Calculated properties

Within r²SCAN, NiPd5 in C2/m is found to have a crystallographic density D_x of 11.33 g cm⁻³, an E_hull (compound itself excluded from the hull) of 18 meV per atom, a cohesive energy per atom of 4.19 eV atom⁻¹ and an electronic density of states at the Fermi level N(E_F) of 0.86 per eV per atom.
HgNaP in #194 was studied in r²SCAN, where its crystallographic density D_x equals 6.12 g cm⁻³, its E_hull (compound itself excluded from the hull) equals 67 meV per atom, its cohesive energy per atom equals 1.93 eV atom⁻¹ and its electronic density of states at the Fermi level N(E_F) equals 0.02 per eV per atom.